Calculated properties

Sb4SeTe5(010) surface in No. 12, film 8.5 angstroms in thickness
functional: MS2
conduction band minimum below the vacuum level: 4.17 eV